Calculated properties

ordered LiGa0.75Al0.25Ge (No. 186)
functional: DFT (r2SCAN)
net spin moment: 0.00 Bohr magnetons per atom

Ba-Ag compound BaAg (No. 63)
functional: DFT (r2SCAN)
net spin moment: 0.00 Bohr magnetons per atom

CuF2·2H2O (Pna21)
functional: DFT (r2SCAN)
net spin moment: 0.00 Bohr magnetons per atom

VCr3Ru4Pt3Be3 (No. 99)
functional: DFT (r2SCAN)
net spin moment: 0.00 Bohr magnetons per atom

Ba3LaMo3O12 (barium lanthanum molybdenum oxide) (No. 2)
functional: r²SCAN+U
net spin moment: 0.00 Bohr magnetons per atom

SmMn2InSi2O10 (No. 5)
functional: hybrid DFT (HSE06)
remark: 4f moments left out
net spin moment: 0.00 Bohr magnetons per atom

GeRuO4 (No. 14)
functional: r²SCAN+U
net spin moment: 0.00 Bohr magnetons per atom

Bi2Fe2O5 (P-3)
functional: r²SCAN+U+rVV10
net spin moment: 0.00 Bohr magnetons per atom

CsBH4 (F-43m)
functional: DFT (r2SCAN)
net spin moment: 0.00 Bohr magnetons per atom

trimagnesium dibismuthide (Mg3Bi2) (No. 148)
functional: DFT (r2SCAN)
net spin moment: 0.00 Bohr magnetons per atom

Pt4Si (C2/m)
functional: DFT (r2SCAN)
net spin moment: 0.00 Bohr magnetons per atom

Cs-Pt-Hg compound Cs2PtHg (No. 63)
functional: DFT (r2SCAN)
net spin moment: 0.00 Bohr magnetons per atom

ordered CdTe0.5Se0.5 (No. 122)
functional: r²SCAN+rVV10
net spin moment: 0.00 Bohr magnetons per atom

CdAl3Sb5 (P21)
functional: r²SCAN+rVV10
net spin moment: 0.00 Bohr magnetons per atom

MnCoPtSi (F-43m)
functional: DFT (r2SCAN)
net spin moment: 1.50 Bohr magnetons per atom

La2ZnO4 (lanthanum zinc oxide) (No. 129)
functional: DFT (r2SCAN)
net spin moment: 0.00 Bohr magnetons per atom

germanium (Ge) (No. 139)
functional: DFT (r2SCAN)
net spin moment: 0.00 Bohr magnetons per atom

CrNb15O13 (chromium niobium oxide) (No. 123)
functional: DFT (r2SCAN)
remark: the magnetic order is undecided
net spin moment: 0.03 Bohr magnetons per atom

Lu-V-Bi compound LuVBi2 (No. 164)
functional: r²SCAN+rVV10
remark: the magnetic order is undecided
net spin moment: 0.00 Bohr magnetons per atom

FePdAs (iron palladium arsenide) (No. 129)
functional: DFT-PBEsol
net spin moment: 0.32 Bohr magnetons per atom

Nb-Mo-Al-Bi compound Nb4Mo2AlBi (No. 47)
functional: DFT (r2SCAN)
net spin moment: 0.00 Bohr magnetons per atom

GaAlBN3 (No. 1)
functional: DFT (r2SCAN)
net spin moment: 0.00 Bohr magnetons per atom

BaBiVO5 (barium bismuth vanadium oxide) (No. 8)
functional: r²SCAN+rVV10
net spin moment: 0.00 Bohr magnetons per atom

Lu2MnO3(CN2) (P-6m2)
functional: r²SCAN+rVV10
net spin moment: 0.00 Bohr magnetons per atom